transition-state theory on r2SCAN+rVV10 run on pristine TiN(100), reaction C2H5S* → C2H4 + S* + H* at a full inhibitor layer of diethyl sulfide (bound by Et2S → C2H5S* + C2H5*; 2.2 per nm²), A = 1.78 nm² per cell (remark: this method missed its lab check on layers' densities and losses; with estimated vibrations) finished: log10 of the net rate per site in s⁻¹ at 150 °C, ignoring competing reactions = -9.3, log10 of the net rate per site in s⁻¹ at 250 °C, ignoring competing reactions = -5.0, log10 of the net rate per site in s⁻¹ at 350 °C, ignoring competing reactions = -2.0, log10 of the net rate per site in s⁻¹ at 450 °C, ignoring competing reactions = 0.2
transition-state theory on r2SCAN+rVV10 run on bare Cu(111), reaction Ru(tmm)(CO)3 → Ru(tmm)(CO)2* + CO* (Ru(tmm)(CO)3 = tricarbonyl(trimethylenemethane)ruthenium) at a full inhibitor layer of 1,3-diisopropylimidazol-2-ylidene (bound by IiPr → IiPr*; 1.3 per nm²), less one molecule per cell,, 1.48 nm² cell, gas at 10 Pa (remark: not checked against measurements; the product can fall back, so it assumes a further step that takes 1 s; with estimated vibrations) finished: log10 of the net rate per site in s⁻¹ at 150 °C, ignoring competing reactions = 4.2, log10 of the net rate per site in s⁻¹ at 250 °C, ignoring competing reactions = 3.5, log10 of the net rate per site in s⁻¹ at 350 °C, ignoring competing reactions = 0.9
r2SCAN+rVV10 run on O-precovered Ru(0001) (θ = 0.25 ML, hcp hollows, 2×2 structure), tetrakis(dimethylamido)hafnium adsorbed on a full inhibitor layer of (dimethylamino)trimethylsilane (bound by SiMe3(NMe2) → SiC3H9* + C2H6N*; 1.1 per nm²), less one molecule per cell,, A = 1.76 nm² per cell (remark: not checked against measurements) finished: adsorption energy for molecular (undissociated) adsorption, negative if favorable = -2.97 eV
rev-vdW-DF2//r2SCAN+rVV10 run on a-SiO2 (4.1 OH/nm²), reaction Co(CO)3(NO) → Co(CO)2(NO)* + CO at a full inhibitor layer of (dimethylamino)trimethylsilane (bound by SiMe3(NMe2) + H* → SiC3H9* + C2H7N; 2.8 per nm²), A = 1.45 nm² per cell (remark: not checked against measurements; one patch of a glass that a learned potential made; the slab has a lower form) finished: energy of the transition state with respect to the separated reactants = 1.28 eV, Ea from the adsorbed state = 1.64 eV, increase in TS energy caused by the inhibitor, relative to the uninhibited surface, each at its best site = 0.36 eV, reaction energy from the separated reactants to the adsorbed products = 1.28 eV, ΔE, separated reactants → separated products = 1.38 eV
transition-state theory on HSE06-D3(BJ)//r2SCAN+rVV10 run on a-HfO2 (6.7 OH/nm²), tetrakis(dimethylamido)hafnium adsorbed on a full inhibitor layer of phenylphosphonic acid (bound by PhPO3H2 + OH* → PC6H5O3* + H* + H2O; 3.3 per nm²), less one molecule per cell,, at a gas pressure of 10 Pa, in a 1.19 nm² simulation cell (remark: not checked against measurements; one patch of a glass that a learned potential made; with estimated vibrations) finished: log10 θ_mol,eq (fractional, non-reactive) at 250 °C = -6.4
transition-state theory on HSE06-D3(BJ)//r2SCAN+rVV10 run on Al2O3 (amorphous, 7.2 surface F per nm²), reaction Ru(PhEt)(Et-chd) → Ru(PhEt)* + Et-chd (Ru(PhEt)(Et-chd) = (1-ethyl-1,4-cyclohexadiene)(ethylbenzene)ruthenium), at a gas pressure of 10 Pa, in a 1.11 nm² simulation cell (remark: r2SCAN+rVV10 missed its lab check on sticking probabilities; a higher saddle may lie on the way; a lower path may exist; crowded by its periodic images; one patch of a glass that a learned potential made; the saddle may be that of another motion; the slab has a lower form) finished: Arrhenius activation energy referenced to the adsorbed state at 250 °C = 2.24 eV, log10 of the rate constant from the adsorbed state in s⁻¹ at 250 °C = -6.0, log10(k_rev/s⁻¹) at 250 °C = 9.1, log10 of the reactive sticking probability at 250 °C = -11.0
optB88-vdW//r2SCAN+rVV10 run on bare W(110), reaction Zr(NMe2)4 → C8H23N4Zr* + H* (by C-H scission; Zr(NMe2)4 = tetrakis(dimethylamido)zirconium) at a full inhibitor layer of butanethiol (bound by BuSH → C4H9S* + ½ H2; 6.1 per nm²), 1.48 nm² cell (remark: not checked against measurements; from a constrained structure, not a true saddle) finished: energy of the transition state with respect to the separated reactants = 6.65 eV, Ea from the adsorbed state = 7.33 eV, increase in TS energy caused by the inhibitor, relative to the uninhibited surface, each at its best site = 9.73 eV
rev-vdW-DF2//r2SCAN+rVV10 run on NH2/H-terminated Si(100)-(2×1) (one of each per dimer, all NH2 on the same side of the dimer row), reaction Si-H* + Ru(tmm)(CO)3 → Si-Ru(CO)3(tmm·H)* (Ru(tmm)(CO)3 = tricarbonyl(trimethylenemethane)ruthenium) at a full inhibitor layer of butanethiol (bound by BuSH + NH2* → C4H9S* + NH3; 3.4 per nm²), less one molecule per cell,, A = 1.18 nm² per cell (remark: not checked against measurements; its electronic state is in doubt) finished: energy of the transition state with respect to the separated reactants = 1.16 eV, Ea from the adsorbed state = 1.70 eV, increase in TS energy caused by the inhibitor, relative to the uninhibited surface, each at its best site = -0.08 eV
rev-vdW-DF2//r2SCAN+rVV10 run on β-Si3N4(0001) surface terminated with 6.0 Si-H and 6.0 NH groups per nm², reaction N-H* + HfCp(NMe2)3 → N-Hf(C5H5)(NMe2)2* + HNMe2 (HfCp(NMe2)3 = (cyclopentadienyl)tris(dimethylamido)hafnium), A = 1.50 nm² per cell (remark: not checked against measurements; the gaseous product is hardly bound there) finished: reaction energy from the separated reactants to the adsorbed products = 0.63 eV